HISS predicts that a substitutional Zn impurity next to the C interstitial (Zn(Si)–C(i)) in diamond cubic Si (total magnetization (μB): 0 for q = 0, 1 for q = -1, metastable minimum for q = -1) (remark: it has rearranged away from the named sites; the same atoms are lower as another defect; one charge would lose its carrier to a band) has a ΔQ (0/-1) of 2.65 amu^½ Å and a largest single-atom relaxation between charge states 0 and -1 of 0.27 Å.